compound, symmetry, system, functional, remark, result
aqueous cleavage of the Si-N bond of SiH3-NHSiH3 (a cluster model of hydrogen-rich nitride or polysilazane) by F⁻, -, "3 additional explicit H₂O, etchant at 1 mol L⁻¹, associative reaction path", LC-ωPBE-D3(BJ)/SMD//B3LYP-D4, this method missed its lab check, "Gibbs energy of the reactant complex relative to the separated reactants (25 °C) 24.4 kJ/mol; Gibbs energy of the first transition state relative to the separated reactants (Si-F forms, 25 °C) 50.0 kJ/mol; Gibbs energy of the first intermediate relative to the separated reactants (adduct, 25 °C) 45.1 kJ/mol; Gibbs energy of the second transition state relative to the separated reactants (H transfer, 25 °C) 66.8 kJ/mol; Gibbs energy of the second intermediate relative to the separated reactants (adduct, 25 °C) 54.7 kJ/mol; Gibbs energy of the product complex relative to the separated reactants (25 °C) 20.0 kJ/mol"
non-crystalline HfO2 with 6.7 surface OH groups per square nanometer, -, "(diethylamino)trimethylsilane adsorbed, lateral cell area: 1.19 nm²", rev-vdW-DF2//r2SCAN+rVV10, not checked against measurements; one patch of a glass that a learned potential made, molecular adsorption energy (negative if bound) -0.92 eV
Al on the Co sublattice at the Σ3 (112)[1-10] symmetric tilt GB of CaF2-type CoSi2, -, "substituted for the most compressed Co atom, one solute atom per 1.04 nm² of grain boundary", r²SCAN, not checked against measurements, segregation energy from a substitutional site in bulk CoSi2 (negative if bound) 0.43 eV
Ta substituted for one Mo atom 4.6 Å beneath the Mo/Si-terminated tetragonal MoSi2(110) surface, -, -, rev-vdW-DF2, -, height of Ta above the clean surface's top atoms -4.54 Å; displacement of Ta from the lattice site 0.02 Å; distance from Ta to the nearest Si 2.64 Å; Bader charge of Ta 0.73 e; largest displacement of a host atom 0.05 Å
O vacancy with added Cl near the amorphous HfO2/amorphous In2O3 interface, -, 0.0 Å into the a-HfO2 from interface 1, HISS, one site in one model; a lower structure may be missing; not checked against measurements, "passivation reaction energy (negative if exothermic) exchanging atoms with Cl2 molecules (Fermi level at mid-gap of amorphous In2O3) 0.16 eV; passivation reaction energy (negative if exothermic) from HCl, releasing 1/2 H2 (Fermi level at mid-gap of amorphous In2O3) 1.18 eV"
Ta-doped Σ11 (113)[1-10] symmetric tilt grain boundary in fcc Ir, -, 0.86 nm² per solute atom, GGA-PBEsol, the same calculation in r2SCAN missed its lab check, segregation energy from a substitutional site in bulk Ir (negative if bound) (most stable site) -0.10 eV
a free-standing (010) film of 6 cation layers cut from antipolar orthorhombic (Pbca) Hf0.5Zr0.5O2, -, "indexed on a 10.0 × 5.2 × 5.1 Å cell, Hf and Zr in alternate planes, bare", one-shot HSE06 on r2SCAN+rVV10 orbitals and geometries, this method missed its lab check; the k-mesh can miss a band edge, "ionisation energy (from the bulk band edge, face with the higher vacuum level) 9.86 eV; ionisation energy (from the bulk band edge, face with the lower vacuum level) 8.96 eV"
aqueous half-reaction [VO(H2O)5]²⁺ + e⁻ ⇌ [V(OH)2(H2O)4]⁺, -, -, ωB97M-V/SMD//B3LYP-D4 with 12 explicit outer waters, the method's mean absolute error on like measurements is 0.19 V; a structure keeps a stray imaginary mode, standard reduction potential vs SHE 0.44 V
reaction Ru(CH3C(O)CHC(CH2)O)(acac)(CO)2* → Ru(acac)(CO)2* + CH3C(O)CHC(CH2)O* on Ru(0001), -, acac: acetylacetonate, harmonic transition-state theory on optB88-vdW//rev-vdW-DF2, "the same calculation in rev-vdW-DF2 missed its lab check on barriers; no saddle, as the path falls straight to the products", "log10 of the forward rate constant in s⁻¹ (200 °C) 7.1; log10 of the forward rate constant in s⁻¹ (300 °C) 8.0; log10 of the forward rate constant in s⁻¹ (400 °C) 8.5; log10 of the backward rate constant in s⁻¹ (300 °C, per site at unit coverages) 4.9"
"TiO2:Al (rutile, 2 Al_Ti + 1 V_O in 16 f.u.)", -, "SnO2-clamped (110) epitaxial film, most stable arrangement identified, space group P1, ideal rutile axis convention with a ≤ b, fixed-strain monodomain values at 0 K", DFT-LDA, "the same calculation in r2SCAN+rVV10 missed its lab check; the rutile cell can't hold a distortion that may lower it; for one orientation of the dopants; the cell is polar, so this may be a frozen ferroelectric's response; undoped rutile TiO2 comes out much too soft", mean static permittivity 126; static permittivity normal to the film 34.5; static permittivity along a 49.5; static permittivity along b 49.9; static permittivity along c 278
reaction Mo(N(CH3)2)4* → Mo(N(CH3)2)3* + N(CH3)2* on Mo(111), -, -, optB88-vdW//rev-vdW-DF2, this method puts whole depositions too far uphill, reaction energy (each species adsorbed separately) -3.07 eV
"4H-SiC(0001), with one H on each top Si atom", -, "Hf atom (in C6H18HfN3; bonded to 3 N, and to Si of the surface) of the adsorbed product of the step Si-H* + Hf(NMe2)4 → Si-Hf(NMe2)3* + HNMe2, coverage 1.02 per nm²", PBEsol ΔSCF on r2SCAN+rVV10 geometries, not checked against measurements; the product may have lower forms; less sure for a transition metal in a compound, core-level Hf 4f7/2 binding-energy shift (relative to Hf bonded to 4 N in gaseous Hf(NMe2)4) 0.44 eV
clean W(110) surface, -, "reaction AlMe2(OiPr) → AlMe(OiPr)* + Me* (AlMe2(OiPr) = isopropoxodimethylaluminium) at a full inhibitor layer of acetic acid (bound by AcOH → C2H3O2* + ½ H2; 7.4 per nm²), less one molecule per cell,, lateral cell area: 1.48 nm²", r2SCAN+rVV10, "not checked against measurements; from a constrained structure, not a true saddle; the inhibitors move aside, over an unknown barrier", "transition-state energy (relative to the separated reactants) 0.81 eV; activation barrier (from the adsorbed state) 1.27 eV; shift of the transition-state energy by the inhibitor (inhibited less uninhibited surface, each at its best site) 3.80 eV"
gaseous HfI4, -, name: hafnium tetraiodide, ωB97M-V without VV10//ωB97X-D3(BJ), -, dipole moment 0.00 D
low quartz (silicon(IV) oxide), -, "Si-site Ga next to O-site N (Ga(Si)–N(O)), charge -1, spin 1/2, about C1 symmetry, nucleus: O with 1 Si at 1.57 Å and 1 Ga at 1.81 Å, 2.96 Å from the atom with the most spin", HSE, -, isotropic ¹⁷O hyperfine coupling a -6.73 MHz; axial ¹⁷O hyperfine coupling b (A∥ = a + 2b) -2.28 MHz; quadrupole coupling eQVzz/h of ¹⁷O -4.59 MHz; field-gradient asymmetry η 0.45; net spin on the atom (in its Voronoi cell) 0.012 electrons; net s spin on the atom (in its PAW sphere) 0.001 electrons
amorphous SiO2 with one OH group to six Si (modelled as Si36O75H6), -, "reaction Si-O + HCl → Si-Cl + H-O of one molecule with one Si-O bond, at one 1.6 Å bond picked as typical, with the attacked Si bonded to 4 O, and the leaving O to 2 Si at an angle of 150° to the bond, with the molecule beside it, before it reacts", r2SCAN+rVV10, the glass is a bond-switching model, distance from the attacked Si to the leaving O 1.60 Å; distance from the attacked Si to the molecule's Cl 5.35 Å; distance from the molecule's Cl to the transferred H 1.30 Å; distance from the leaving O to the transferred H 5.31 Å
clean Rh(111) surface, -, "N atom (in C6H14NSi; bonded to 2 C and Si) of reacted SiH3(NiPr2) (split into C6H14NSi (on Rh) and 3 × H (on Rh)), adsorbed at a surface density of 1.01 × 10¹⁴ per cm²", PBEsol ΔSCF on r2SCAN+rVV10 geometries, "its lab check passed, but had no case like this; other products may be lower", "core-level N 1s binding energy (from the Fermi level, calibrated to one measured line) 397.98 eV"
In-Ga-O in the amorphous phase (In:Ga at. ratio 1:1), -, "O atom (bonded to 2 In and 2 Ga at 1.96 to 2.31 Å), pristine structure from quench run 2", r2SCAN with semicore states, such values missed their lab check; a learned potential made the glass, quadrupole coupling C_Q of ¹⁷O -0.70 MHz
L12 PdCu3, Pm-3m, r2SCAN structure, HSE06 + Boltzmann transport with a constant mean free path, not checked against measurements, "transverse orbital magnetoresistance Δρ/ρ (averaged over three axes, with field times mean free path at 100 T nm) 1.5 %; transverse orbital magnetoresistance Δρ/ρ (averaged over three axes, with field times mean free path at 1000 T nm) 21 %; longitudinal orbital magnetoresistance Δρ/ρ (averaged over three axes, with field times mean free path at 100 T nm) 0.17 %; longitudinal orbital magnetoresistance Δρ/ρ (averaged over three axes, with field times mean free path at 1000 T nm) 3.1 %"
amorphous In-Ga-Zn oxide (In:Ga:Zn = 1:1:4), -, "O atom (bonded to 1 Ga and 3 Zn at 1.87 to 2.16 Å), defect-free, quenched sample 3", LAK on r2SCAN geometries, "such values missed their lab check; a learned potential made the glass; the sign means little, as η is near 1", quadrupole coupling C_Q of ¹⁷O -2.37 MHz
aqueous cleavage of the Si-O bond of Si(OH)2(O⁻)-OSiH3 (a cluster model of SiO2 in an alkali) by H3PO4, -, "3 additional explicit H₂O, etchant at 1 mol L⁻¹, associative reaction path", ωB97M-V/SMD//B3LYP-D4, this method missed its lab check, electronic energy of the reactant complex relative to the separated reactants -121.3 kJ/mol; electronic energy of the first transition state relative to the separated reactants (Si-O forms) -95.9 kJ/mol; electronic energy of the intermediate relative to the separated reactants (adduct) -104.5 kJ/mol; electronic energy of the second transition state relative to the separated reactants (Si-O breaks and H transfer) -67.2 kJ/mol; electronic energy of the product complex relative to the separated reactants -116.9 kJ/mol
the reaction NiCl* → Ni* + Cl* on Al/Ni-terminated NiAl(110) precovered with 7.5 AlCl per nm², -, 0.94 nm² cell, RPBE//rev-vdW-DF2, "this method puts whole depositions too far uphill; the layer rearranges into a higher form than its reference, and a lower one may exist; an adsorbed state may be short-lived", reaction energy (each species adsorbed separately) -0.34 eV
gas-phase reaction [TaCl5]2 → 2 TaCl5, -, -, a collision-limit estimate on ωB97M-V//PBE0-D3(BJ), not checked against measurements; at the collision or kT/h limit, log10 of an upper bound on the high-pressure rate constant in s⁻¹ (300 °C) 13.1
N on S's site beside N on S's site in the same plane in free-standing monolayer 2H-WS2, -, -, rev-vdW-DF2, such values missed their lab check, transition level above valence band (+1/0) -0.35 eV; transition level below conduction band (+1/0) 2.21 eV; transition level relative to the vacuum level (+1/0) -6.28 eV; transition level above valence band (0/-1) 0.97 eV; transition level below conduction band (0/-1) 0.89 eV; transition level relative to the vacuum level (0/-1) -4.96 eV
"hydroxylated MgO(111), with 13.1 bridging OH per nm²", -, "band of the rock of CH3 bonded to Si (mixed with the antisymmetric Si-C stretch of CH3 bonded to Si; the 3rd highest in wavenumber of 3 such; 2 modes per cell) at the reacting site after the step O-H* + SiMe3(NMe2) → O-SiMe3* + HNMe2, 0.9 nm² cell", r2SCAN+rVV10, the product may have lower forms, share of the named motion in the band 67 %
(001) silicon with a Si4O5N2 overlayer, -, "Si dangling bond (backed by three Si, a centre of the Pb family) near the interface, 0.9 Å into the Si from interface 1, total charge -1, reaction: Si-H + H in a bond of the channel → bare Si + H2", HISS + transition-state theory with a kT/h prefactor, one path at one site in one model; the bonds that change differ from those named; the same calculation in HSE06 missed its lab check, log10 of the zero-point-corrected forward rate per second (at 125 °C) 3.3; log10 of the zero-point-corrected forward rate per second (at 400 °C) 7.5; log10 of the zero-point-corrected reverse rate per second (at 125 °C) 9.6; log10 of the zero-point-corrected reverse rate per second (at 400 °C) 11.2
gas-phase TiF4 + Al(CH3)2Cl ligand-exchange product complex before dissociation into TiClF3 and Al(CH3)2F, -, S = 0, PBE0-D3(BJ)//ωB97X-D3(BJ), not checked against measurements, enthalpy at 298 K relative to the separated reactants -92.2 kJ/mol
H/Si(001)-(2×1) (fully covered apart from the reacting sites), -, "band of the rock of SiH3 bonded to Ge (4 modes per cell) at the reacting site after the step Si2H6(g) → SiH3* + SiH3* (at the two atoms of one dimer (bare Ge and bare Ge)), lateral cell size 2.4 nm²", GGA-PBEsol, not checked against measurements; the product may have lower forms, "infrared intensity (per cell, field normal to the surface) 0.5 km/mol"
a-InGaZnO (In:Ga:Zn = 1:3:2), -, "O atom (bonded to 2 Ga and 1 Zn; to 2 Ga and 2 Zn without the defect; 2.68 Å from the defect) at interstitial H (charge -1; as H on metal; nearest metals Ga at 1.6 Å, Zn at 2.0 Å, Ga at 2.6 Å, Ga at 2.9 Å and Ga at 3.0 Å)", HSE06 on r2SCAN geometries, such values missed their lab check; a learned potential made the glass; usually not the lowest form at this charge, quadrupole coupling C_Q of ¹⁷O 4.24 MHz
"silicon-doped tetragonal-phase Hf0.5Zr0.5O2 (P42/nmc), doping level 6.25% of cation sites", -, "polar-phase (111) in-plane lattice, ε∥ = +3%, this phase in its lowest-energy epitaxial orientation, single quasirandom Hf15Zr15Si2O64 supercell", GGA-PBEsol, "not checked against measurements; the tetragonal cell is distorted, and is tetragonal only on average", mean optical permittivity 5.16
"hydroxylated β-Ga2O3(010), with 5.8 terminal OH and 5.8 bridging OH per nm²", -, "reaction O-H* + ZrCl4 → O-ZrCl3* + HCl (first ligand exchange), 1.37 nm² cell", rev-vdW-DF2//r2SCAN+rVV10, not checked against measurements, "adsorption energy before reaction (negative if bound) -2.08 eV; reaction energy (from the separated reactants to the separated products, at the best site found) -1.59 eV"
La-doped wurtzite Al0.75Sc0.25N with La on 16.7% of cation sites, -, "(0001)-oriented film at +3% epitaxial strain, biaxial, one Al28Sc12La8N48 special quasirandom structure, uniform switching through the hexagonal layered (h-BN-type) phase", GGA-PBEsol, the same calculation in r2SCAN+rVV10 missed its lab check; real films switch at far lower fields, intrinsic coercive field from the path's steepest slope (forward) 15.4 MV/cm; intrinsic coercive field from the path's steepest slope (backward) 17.6 MV/cm